With r2SCAN, we obtain for the (10-10) surface of ZnGa3Al2As6 [P31m] a γ_surf of 0.67 J/m².
With r2SCAN, we obtain for the (010) beta-B₂HfO₅ surface a γ_surf of 1.26 J/m².